DFT results

optB88-vdW//rev-vdW-DF2 gives the reaction MoCp2Cl2* + Si* → MoCp2Cl* + SiCl* on Mo(110) (remark: this method puts whole depositions too far uphill) a reaction energy (each species adsorbed separately) of -2.26 eV.

rev-vdW-DF2//r²SCAN+rVV10 gives the reaction Hf(OtBu)4 → C16H35HfO4* + H* (by C-H scission; Hf(OtBu)4 = tetrakis(tert-butoxo)hafnium) on bare ruthenium(0001) (1.57 nm² cell) (remark: not checked against measurements) a reaction energy (from the separated reactants to the adsorbed products) of -2.28 eV.